formula; system; theory; remark; result
zincblende silicon carbide; interstitial N atom (N_i), total spin moment of 0 μB in the +1 charge state and 1 μB in the 0 charge state; HSE06; the spin is unsure; "mass-weighted displacement ΔQ between the charge states (+1/0) 0.88 amu^½ Å; largest displacement of an atom between the charge states (+1/0) 0.07 Å"
amorphous indium zinc oxide with an atomic In:Zn ratio of 1:2; "H atom (neighbours Zn at 1.61 Å (which has 3 O), Zn at 1.87 Å (4 O); nearest O at 2.53 and 2.53 Å) at an O vacancy with one H 2.4 Å away (charge -1; as H on metal; the missing O was bonded to 2 In and 2 Zn; the metals nearest to the vacant site are In at 1.8 Å, Zn at 2.2 Å, In at 2.4 Å, Zn at 2.4 Å and Zn at 3.5 Å)"; HSE06 on r2SCAN geometries; "such values missed their lab check, which had only other elements; a learned potential made the glass; it may ionize in a larger cell; metals trap two of the electrons, and in HSE06 such forms are almost never as stable as charge +1"; "quadrupole coupling C_Q of ²H 0.063 MHz; field-gradient asymmetry η 0.27"